crystal  space group  functional  magnetic moment per atom [μB/atom]
ordered Hf₀.₇₅Zr₀.₂₅O₂  P1  DFT-r2SCAN  0.00
TiCr₅  Cmmm  DFT-r2SCAN  0.29
ZrOSe  P2₁3  DFT-HSE06  0.00
Rb2NiO2  I4/mmm  r²SCAN+rVV10  0.00